- gas-phase dissociative electron attachment e⁻ + GaMe(PH3) → Ga(PH3)⁻ + CH3: ωB97M-V//ωB97X-D3(BJ) (remark: not checked against measurements) E_th (thermochemical, 0 K) 2.40 eV
- the gas-phase reaction InH2 → InH + H: PBE0-D3(BJ) (remark: not checked against measurements) DH_298 (bond dissociation enthalpy) 144.1 kJ/mol, ΔS_rxn at 298 K and 1 bar 88 J/(mol K)
- bare molybdenum(110), reaction Mo(PhEt)2 → C16H19Mo* + H* (by C-H scission; Mo(PhEt)2 = bis(ethylbenzene)molybdenum) at a full inhibitor layer of (dimethylamino)trimethylsilane (bound by SiMe3(NMe2) → SiC5H14N* + ½ H2; 2.0 per nm²), less one molecule per cell,, 1.54 nm² of surface per supercell: r2SCAN+rVV10 (remark: not checked against measurements; a structure isn't fully relaxed) ΔE‡ relative to the separated reactants -3.09 eV, inhibitor-induced shift in transition-state energy (inhibited minus uninhibited surface, each at its best site) 0.44 eV, ΔE, separated reactants → adsorbed products -3.51 eV
- cubic Dy2O3, substitutional C on the Dy site, substitutional on Wyckoff letter d (multiplicity 24), surrounded by 6 oxygen atoms averaging 2.28 Å away: DFT (r2SCAN) C–O nearest-neighbour bond length for charge -3 1.49 Å, off-centre displacement of the C atom at charge -3 2.24 Å